Crystal, Case, Functional, Remark, Result
Sn on Ga's site with added F near the interface of amorphous SiO2 on amorphous InGaZnO4 (model 2), 3.9 Å into the amorphous InGaZnO4 from interface 1, DFT (r2SCAN), one site in one model; not checked against measurements, "dissociation energy for release of a free F atom, EF = E_VBM of a-InGaZnO4 1.94 eV; detachment energy of fluorine as a free atom when the Fermi level lies at midgap of amorphous InGaZnO4 2.70 eV; energy required to remove the F atom to a free atom, with the Fermi level at the CBM of amorphous InGaZnO4 3.45 eV"
an O vacancy with added F near the interface of amorphous Al2O3 on amorphous InGaZnO4, 1.6 Å into the amorphous InGaZnO4 from interface 2, DFT (r2SCAN), one site in one model; includes a wider rearrangement of the stack; not checked against measurements, "binding energy of F relative to a free F atom (positive if bound), charge state +1 before and after binding 5.79 eV"